{"formula": "CoI3", "sg": "C2/m", "case": "neutral interstitial hydrogen, 32-atom host supercell", "xc": "r2SCAN+rVV10", "largest displacement of a host atom [Å]": 0.459}
{"formula": "Zr6C3N2", "sg": "C2/m", "case": "neutral nitrogen vacancy, 33-atom host supercell", "xc": "r²SCAN", "average nearest-neighbor outward relaxation at the defect site [Å]": 0.071, "largest displacement of a host atom [Å]": 0.085}
{"formula": "Ca2Cu4ZnGe3", "sg": "P-4m2", "case": "neutral zinc on the copper site (site 2 of 3), 30-atom host supercell", "xc": "MS-B86bl", "average DOS within approximately ±0.4 eV of the Fermi level [states/eV per atom]": 0.379}
{"formula": "Ti3TaGe2Si6", "sg": "C222", "case": "neutral Si-on-Ge antisite, 24-atom cell", "xc": "GGA-PBEsol", "average DOS within approximately ±0.4 eV of the Fermi level [states/eV per atom]": 0.284}
{"formula": "Zr2WTi2C5", "sg": "R3m", "case": "Ta substituting for Zr (site 1 of 2), 1 in 8", "xc": "OFR2", "average DOS within approximately ±0.4 eV of the Fermi level [states/eV per atom]": 0.268}
{"formula": "Pd2B", "sg": "Pnnm", "case": "palladium-site magnesium, 1/16 substitution", "xc": "r²SCAN", "substitution energy E_sub [eV]": 0.32}
{"formula": "HfSn4SSe9", "case": "2D form", "xc": "GGA-PBEsol", "theoretical widest band gap in the vicinity of the Fermi level [eV]": 0.223, "theoretical ε(lowest unoccupied) − ε(highest occupied) [eV]": 0.223}
{"formula": "VW2B2", "sg": "P4/mbm", "case": "vanadium-site titanium, 1/6 substitution", "xc": "GGA-PBEsol", "average DOS within approximately ±0.4 eV of the Fermi level [states/eV per atom]": 0.447}
{"formula": "Pt3Pd2Ga", "sg": "C2/m", "xc": "GGA-PBEsol", "remark": "without LO-TO splitting", "highest Γ-point phonon frequency [1/cm]": 246}
{"formula": "magnesium zirconium trioxide (MgZrO3)", "sg": "R-3", "case": "magnesium-site aluminum, 1/8 substitution", "xc": "r2SCAN+D3(BJ)-ATM", "total magnetization of the cell [μ_B]": 1, "largest atomic spin magnetic moment [μ_B]": 0.166}
{"formula": "titanium sesquioxide (Ti2O3)", "case": "thin (11-20)-oriented layer, slab thickness of about 8 Å", "xc": "v2-sregTM", "average DOS within approximately ±0.2 eV of the Fermi level [states/eV per atom]": 0.379}
{"formula": "MgFe6Ge4", "sg": "R-3m", "case": "(10-11) surface, 4.2 Å film", "xc": "GGA-PBEsol", "workfunction [eV]": 4.65}
{"formula": "Hg4TeSO8", "sg": "P2", "case": "sheet, 1 layer", "xc": "HSE06@PBE", "electron affinity χ [eV]": 4.25}
{"formula": "Sc2HfZr5N8", "sg": "I4/mmm", "xc": "r²SCAN", "formation enthalpy [eV per atom]": -2.08}
{"formula": "Mo2SSeTe2", "case": "neutral molybdenum vacancy (next to 1 S, 2 Se and 3 Te) in a sheet, 36-atom host supercell", "xc": "r2SCAN+D3(BJ)", "remark": "doubtful", "electron affinity χ [eV]": 4.81}
{"formula": "Ba8ZnHg3As2P6", "sg": "P1", "xc": "GGA-PBEsol", "average distance from Zn to its 4 nearest neighbors [Å]": 2.634}